Task: estimate the r2SCAN meta-GGA result for hexagonal Tb2MnIr3 (P63/mmc) (remark: 4f moments left out).
Answer: net spin moment 0.00 Bohr magnetons per atom